{"compound": "europium nickel silicide (EuNiSi2)", "space_group": "Cmcm", "method": "HSE06", "remark": "not the ground state", "magnetization M [Bohr magnetons per atom]": 1.74}
{"compound": "strontium chromium manganese fluoride (SrCrMn2F8)", "space_group": "Cmmm", "method": "PBEsol", "remark": "not the ground state", "magnetization M [Bohr magnetons per atom]": 1.17}
{"compound": "Al2FeIr2NiZr2", "space_group": "P-4m2", "method": "GAM", "magnetization M [Bohr magnetons per atom]": 0.22}
{"compound": "intermetallic PtNi4Cu4", "space_group": "I4/mmm", "system": "(100) surface, film 3.8 angstroms in thickness", "method": "PBEsol", "magnetization M [Bohr magnetons per atom]": 0.39}
{"compound": "NpIrSn", "space_group": "P-62m", "method": "optPBE-vdW", "magnetization M [Bohr magnetons per atom]": 1.11}
{"compound": "intermetallic Ru2Ir3Co2", "space_group": "C2/m", "system": "(100) surface, film 8.7 angstroms in thickness", "method": "vdW-DF2", "magnetization M [Bohr magnetons per atom]": 0.46}
{"compound": "Cl6HOs", "space_group": "C2/m", "method": "HSE06+D3", "magnetization M [Bohr magnetons per atom]": 0.38}
{"compound": "rubidium iron molybdate (RbFeMo2O8)", "space_group": "P-3", "method": "AM05", "remark": "not the ground state", "magnetization M [Bohr magnetons per atom]": 0.42}